* alpha-iron disilicide, point defect Ca_{Fe}, substitution level 1/8: r2SCAN+rVV10 DOS within ~0.4 eV of EF 0.298 states/eV per atom, spin polarisation near the Fermi level 40.54 %, net spin magnetic moment per cell 4.352 Bohr magnetons, largest on-site spin moment 0.908 Bohr magnetons